{"compound": "LaMoO4", "space_group": "C2/c", "method": "HSE06 hybrid DFT", "computed band-gap energy [eV]": 1.4}
{"compound": "chalcopyrite zinc silicon arsenide", "space_group": "I-42d", "method": "an optimally tuned hybrid with spin-orbit coupling", "computed band-gap energy [eV]": 1.8, "experimental value": "band gap 1.7 eV (chalcopyrite, 300 K, direct)"}
{"compound": "CuInSnSe4", "space_group": "I-4", "method": "HSE06 hybrid DFT", "computed band-gap energy [eV]": 1.3, "experimental value": "CuInSnSe4 (tetragonal): band gap 0.71 eV"}
{"compound": "CaB2C6", "space_group": "Fmm2", "method": "GW (G0W0@r2SCAN)", "computed band-gap energy [eV]": 1.0}
{"compound": "MgHfN2", "space_group": "I41/amd", "method": "evGW0", "computed band-gap energy [eV]": 2.0}
{"compound": "Zr3SiO8", "space_group": "I-42m", "method": "PBE0", "computed band-gap energy [eV]": 6.5}
{"compound": "SmBi2TiNbO9", "space_group": "P21", "method": "HSEsol", "remark": "4f levels left out", "computed band-gap energy [eV]": 3.9}
{"compound": "Mg3CdO4", "space_group": "Pmn21", "method": "HSE06 hybrid DFT", "computed band-gap energy [eV]": 3.8}